Computed values

Compound & Space group & System & Method & Result \\
\hline
Re2Sn2S7Se & P3m1 & - & rVV10 & density of states within about 0.4 eV of the Fermi energy 0.502 states/eV per atom; spin polarization near the Fermi level 25.61 %; VRH shear modulus G 20.91 GPa; modulus of elasticity (Hill average) 53.96 GPa; elastic stiffness coefficient c$_{11}$ 116.0 GPa; elastic stiffness coefficient c$_{12}$ 51.79 GPa \\
Zr$_3$As$_4$ & I-43d & uniaxially strained by -0.8% along [001] & MS-PBEl & density of states within about 0.4 eV of the Fermi energy 0.246 states/eV per atom \\